First-principles data

crystal	space group	method	remark	highest-frequency Γ mode without LO–TO splitting [1/cm]
ZrTiSiGe	Pmmm	PET-OMAD-S (machine-learned potential)	without LO-TO splitting	345